compound, symmetry, theory, result
Mg2Sn3O8, P63mc, "an optimally tuned hybrid (PBE-based, with a spin-orbit correction)", theoretical difference between the minimum direct gap and the fundamental gap with the optimally tuned hybrid functional 0.00 eV
alpha-Be₃N₂, -, an optimally tuned hybrid (PBE-based), theoretical difference between the minimum direct gap and the fundamental gap with the optimally tuned hybrid functional 0.00 eV; optimally tuned short-range exact-exchange fraction 29.2 %; position variance ⟨r²⟩ − ⟨r⟩² of the tuning Wannier function 1.22 Å²
orthorhombic ZnSnN₂, "Pna2₁, No. 33", "an optimally tuned hybrid (PBE-based, with a spin-orbit correction)", theoretical difference between the minimum direct gap and the fundamental gap with the optimally tuned hybrid functional 0.00 eV